* MoOCl* → MoO* + Cl* on Mo(111): optB88-vdW//rev-vdW-DF2 (remark: the same calculation in rev-vdW-DF2 missed its lab check) activation energy (E_a) relative to the adsorbed reactant state 0.34 eV
* InGaZnO4 in a low-density amorphous state at 5.24 g/cm³, O atom (neighbours In at 2.10 Å (which has 4 O), In at 2.11 Å (6 O), In at 2.15 Å (5 O); 3.28 Å from the defect) at an O vacancy (charge +1; the missing O was bonded to 1 In and 2 Zn; nearest metals Zn at 1.7 Å, In at 2.2 Å, Zn at 2.3 Å, Zn at 3.7 Å and In at 4.0 Å): HSE06 on r2SCAN geometries (remark: a learned potential made the glass; this form is never the stable one in HSE06) s contribution to the local spin moment in the PAW sphere 0.009 electrons, p-orbital spin population in the atom's PAW sphere 0.089 electrons
* IrAl [Pm-3m], free-standing 1.06 nm thick (110) film, 5 atomic layers, with 7.9 N atoms/nm² adsorbed in an ordered layer on the top face: PBEsol on rescaled r2SCAN geometries (remark: this method missed its lab check on elements' work functions) (Φ_top + Φ_bottom)/2 5.51 eV
* the gas-phase dissociation 1-C4F8⁺ → CF2CFCF2CF2⁺ + F, parent molecule: octafluoro-1-butene: ωB97M-V//ωB97X-D3(BJ) (remark: not checked against measurements) ΔE_diss(0 K) 3.74 eV
* clean (001) surface of monoclinic HfO2, ordered monolayer of the phosphonic acid C4H11O3P (R-PO(OH)2 → RPO3H* + H*, R = butyl, H* on a surface anion), packing density 2.53 molecules/nm², 2 per supercell: BEEF-vdW on rev-vdW-DF2 geometries (remark: this kind of calculation missed its lab check; such changes were mostly too negative; protons moved, so the layer isn't quite the equation's product; includes a rearrangement of the surface) work function change upon coating (vacuum level shift, no band bending) -2.09 eV
* atomic O adsorbed on α-quartz SiO2(10-10) with 7.6 vicinal silanols per nm², coverage 0.76 per nm², reacted: O2H (with OH from the surface, on Si): r2SCAN+rVV10 (remark: this method missed its lab check; other products may be lower) energy change on reactive adsorption of the gas-phase molecule (negative if exothermic) -1.58 eV
* 4H-silicon carbide [P63mc, #186], interstitial nitrogen atom paired with an interstitial oxygen atom, 4H polytype, charge +2, spin 1/2, about Cs symmetry, nucleus: N with 2 C at 1.39 to 1.43 Å and 1 Si at 1.68 Å, part of the defect and with the most spin: PBEsol on HSE06 geometries isotropic ¹⁴N hfcc 7.50 MHz, ¹⁴N dipolar HFCC A_dip (A∥ = A_iso + 2A_dip) 15.0 MHz, C_Q(¹⁴N) 2.84 MHz, Voronoi spin population of the atom 0.258 electrons
* a free-standing (110) film of 9 cation layers cut from rock salt (Fm-3m) AlN, bare: r2SCAN+rVV10 (remark: not checked against measurements; the k-mesh can miss a band edge) average ionization potential of the two surfaces 4.75 eV, average electron affinity (EA) of the top and bottom surfaces 3.16 eV, calculated E_g (counting any surface states) 1.6 eV
* reorganized amorphous Ta2O5 surface with OH termination after HF adsorption to a coverage of 6.3 nm⁻², lateral cell area of 1.27 nm²: r2SCAN+rVV10 (remark: a rebuilt layer, which a real surface needn't reach; from a provisional projection; one patch of a glass that a learned potential made) mean ICOHP for F-Ta pairs where the added F binds to 1 Ta -5.86 eV, ICOBI-derived mean bond order of F–Ta bonds formed by added F having 1 Ta in the first coordination shell 0.65
* clean Au(111), ordered monolayer of the carboxylic acid C13H26O2 (R-COOH → RCOO* + ½ H2, R = dodecyl), packing density 5.49 molecules/nm², 2 per supercell: BEEF-vdW on rev-vdW-DF2 geometries (remark: not checked against measurements; without the herringbone reconstruction) ΔE_rxn per molecule (vs uncoated surface + gas, negative if favourable) 0.06 eV, Φ_bare 5.37 eV
* the reaction cyclo[CCH(O)CHCHCH]* → cyclo[CCCH(O)CHCH]* + H* on Ru(10-15): r2SCAN+rVV10//rev-vdW-DF2 (remark: not checked against measurements) energy of reaction with all species adsorbed separately -0.20 eV
* Si(111), with one CH3 on each top Si atom, band of the symmetric C-H stretch of CH3 bonded to Si (9 modes per cell), 1.2 nm² cell: rev-vdW-DF2 d_avg of the bonds involved in the stretching mode 1.101 Å